1. SnGeSi4O12 (C2), under biaxial strain of +1% in the (001) plane: PBE lattice constant a 14.56 Å, lattice constant b 5.030 Å, lattice constant c 9.152 Å, density 3.153 g/cm³, mean distance to the nearest neighbour 1.657 Å, shortest distance from Si to its first shell of neighbours 1.625 Å
2. Sn2SSe, sheet, on the lattice of Pb2SSe: HSE03 (remark: doubtful: the k-points may have missed a band edge, or a crossing of bands) computed band gap 1.39 eV
3. Ti2ZrNbGe2Si6 (C222), under biaxial strain of -0.8% in the (010) plane: r²SCAN density of states within about 0.4 eV of the Fermi level 0.281 states/eV per atom, energy relative to the unstrained cell 1.832 meV/atom, mean in-plane stress, positive in tension -2.400 GPa
4. GaSe, freestanding sheet: PBE ionization potential 5.80 eV